[HSE06 + one-dimensional multiphonon theory] ordered Hf₀.₅Zr₀.₅O₂ (Pc), substitutional Ga impurity at the Hf site adjacent to a vacant O site (GaHf–VO), O site, CN = 2 Hf + 1 Zr, ⟨d⟩ = 2.11 Å, M = 1 μB (q = +2) and 0 μB (q = +1) (remark: the host also self-traps holes; such values missed their lab check badly, and real capture can be far faster): hole-capture cross section of the +1 charge state at 300 K, direct multiphonon process = 4.3e-18 cm², hole-capture cross section of the +1 charge state at 150 K, direct multiphonon process = 2.3e-19 cm², hole-capture cross section of the +1 charge state at 450 K, direct multiphonon process = 1.7e-17 cm², hole capture coefficient C_p at 300 K by direct multiphonon capture, initial charge state +1 = 3.2e-11 cm³/s, activation energy of the hole capture cross section near 300 K for charge state +1 = 0.10 eV